Computed values

DFT-PBE gives the (11-20) LiGaSe<sub>2</sub> surface (R3m) (16.2 Å film) an electron affinity χ of 4.79 eV.